[r2SCAN] V8Mn2Co in C2/m: density of states at the Fermi energy = 0.67 per eV per atom
[r2SCAN+rVV10] As2OS2 in P1: sulfur 3p occupation number per atom = 4.4, band center ε_3p − E_VBM of occupied S states = -2.55 eV
[r2SCAN] Zr3Sc in Pmmn: density of states at the Fermi energy = 0.71 per eV per atom
[r2SCAN] Ga2NbTi3C2 in P3m1: main component V_zz of the EFG tensor at Nb = 2.30 ×10²¹ V/m², EFG asymmetry parameter η at the Nb site = 0.00, Nb quadrupolar coupling constant C_Q (absolute value) = 17.8 MHz, highest nuclear quadrupole resonance frequency of niobium = 2.97 MHz